Formula & Space group & System & Method & ω at 50% κph accumulation [1/cm] & ω at 90% κph accumulation [1/cm] \\
\hline
Al4CON2 & I-42m, no. 121 & 300 K & DFT (r2SCAN) & 186 & 347 \\
MgAl2Te2Se2 & P1, no. 1 & 600 K & r2SCAN+rVV10 & 37 & 89 \\
Sr2MnN3 & P-1, no. 2 & 300 K & DFT (r2SCAN) & 58 & 154 \\
NiTeO4 & Imma, no. 74 & 300 K & r2SCAN+U & 66 & 148 \\
KMnSb & P4/nmm, no. 129 & 300 K & r2SCAN+rVV10 & 41 & 109 \\
Y2CSe & R-3m & at 600 K & DFT (r2SCAN) & 96 & 174 \\
TmCuS2 & Pnma, no. 62 & 300 K & DFT (r2SCAN) & 37 & 98 \\
r-TiAl2 & - & 600 K & DFT (r2SCAN) & 168 & 275 \\